Calculated properties

gaseous GaCl2(OH2), name: aquadichlorogallium by ωB97M-V without VV10//ωB97X-D3(BJ) (remark: not checked against measurements) → average static electronic dipole polarizability 10.4 Å^3